monoclinic zirconia, S_{O}, on O bonded to 3 Zr at 2.09 Å on average, magnetization 1 μB per cell at charge +5 and 0 μB per cell at charge +4, not the lowest-energy form at charge +4 / HSE (remark: it has rearranged away from the named sites; one charge is never the lowest (negative U); an unsure charge correction; such values missed their lab check) / emission FWHM at 0 K for electron capture in charge state +5: 0.57 eV
beta-Si3N4 [P63/m], vacancy of N, on the N site with 3 Si neighbours at a mean 1.73 Å, net spin 0 μB at charge +3 and 1 μB at charge +2 / HISS (remark: one charge is never the lowest (negative U); such values missed their lab check) / emission FWHM at 0 K for electron capture in charge state +3: 0.63 eV
wurtzite gallium nitride, Cr_{Ga}, net spin moment: 2 μB for charge +1, 3 μB for charge 0 / HSE (remark: such values missed their lab check) / free-to-bound emission linewidth at 0 K (hole capture in charge state 0): 0.49 eV
α-quartz silica, Zn_{Si}, net spin moment: 1 μB for charge -1, 0 μB for charge -2 / HSE (remark: such values missed their lab check) / emission FWHM at 0 K for electron capture in charge state -1: 0.56 eV / free-to-bound emission linewidth at 0 K (hole capture in charge state -2): 0.54 eV
alpha-Al2O3 [R-3c], Pd on Al's site, net spin 0 μB at charge +1 and 1 μB at charge 0 / HSE (remark: such values missed their lab check) / emission FWHM at 0 K for electron capture in charge state +1: 0.81 eV / free-to-bound emission linewidth at 0 K (hole capture in charge state 0): 0.72 eV
monoclinic hafnium oxide [P21/c, No. 14], C_{i}, net spin moment: 1 μB for charge +1, 0 μB for charge 0 / DD-r2SCAN (remark: such values missed their lab check) / emission FWHM at 0 K for electron capture in charge state +1: 0.60 eV
silicon-I, C_{Si}–Au_{Si} pair, net spin moment: 1 μB for charge 0, 2 μB for charge -1 / HSE (remark: the spin is unsure; such values missed their lab check) / emission FWHM at 0 K for electron capture in charge state 0: 0.12 eV / free-to-bound emission linewidth at 0 K (hole capture in charge state -1): 0.11 eV
4H-silicon carbide, Pt_{Si}, at the h site of Si, total magnetic moment 0 μ_B for q = +2 and 1 μ_B for q = +1 / HSE (remark: such values missed their lab check) / emission FWHM at 0 K for electron capture in charge state +2: 0.34 eV
cubic indium oxide, V_{In}, indium site having 6 oxygen neighbours, mean distance 2.19 Å, excess of spin-up over spin-down worth 3 μB at charge +2 and 2 μB at charge +1 / DD-r2SCAN (remark: the same atoms are lower as another defect; the spin is unsure; such values missed their lab check) / emission FWHM at 0 K for electron capture in charge state +2: 0.49 eV
monoclinic gallium oxide, Hg_{Ga}, gallium site having 6 oxygen neighbours, mean distance 2.00 Å, excess of spin-up over spin-down worth 2 μB at charge +1 and 1 μB at charge 0 / DD-r2SCAN (remark: such values missed their lab check) / emission FWHM at 0 K for electron capture in charge state +1: 0.47 eV
zincite (zinc oxide), Ag_{Zn}, net spin moment: 1 μB for charge 0, 0 μB for charge -1 / HSE (remark: such values missed their lab check) / emission FWHM at 0 K for electron capture in charge state 0: 0.46 eV
InGaZnO4 [P2/m], Se on O's site, with its cations ordered, on the O site with 2 Ga + 2 Zn neighbours at a mean 2.03 Å, net spin 1 μB at charge +1 and 0 μB at charge 0, in a metastable form at charge 0 / HSE (remark: one charge is never the lowest (negative U); such values missed their lab check) / emission FWHM at 0 K for electron capture in charge state +1: 0.42 eV / free-to-bound emission linewidth at 0 K (hole capture in charge state 0): 0.39 eV
diamond-cubic Ge [Fd-3m], Ta on Ge's site, net spin 1 μB at charge 0 and 2 μB at charge -1 / HSE (remark: such values missed their lab check) / emission FWHM at 0 K for electron capture in charge state 0: 0.05 eV / free-to-bound emission linewidth at 0 K (hole capture in charge state -1): 0.05 eV